Simulation summary

Q: What does hybrid DFT (HSE06) give for In2Sb4O8BrCl (#139) (remark: doubtful: it includes the strain energy of another functional's geometry)?
A: The ΔH_mix relative to InSb2O4Br (P4/mmm) and InSb2O4Cl (P4/mmm) is 1.729 meV atom⁻¹.